Computed values

r²SCAN predicts that an O atom (bonded to 1 In, 1 Ga and 2 Zn; 3.09 Å from the defect) at interstitial H (charge -1; as H on metal; nearest metals Zn at 1.6 Å, Zn at 1.8 Å, Ga at 2.6 Å, Zn at 2.7 Å and In at 3.2 Å) in am-InGaZnO4 (remark: such values missed their lab check; a learned potential made the glass; usually not the lowest form at this charge; the sign means little, as η is near 1) has a ¹⁷O quadrupole coupling constant (C_Q) of -1.90 MHz and an asymmetry ηQ of the quadrupole coupling tensor of 0.98.